Calculated properties

1. unimolecular decomposition of GeCl3(OCH2CF3)(g) to GeCl2(OCH2CF3)(g) and Cl(g): r2SCAN-D4//ωB97X-D3(BJ) (remark: not checked against measurements) bond dissociation energy at 0 K 3.70 eV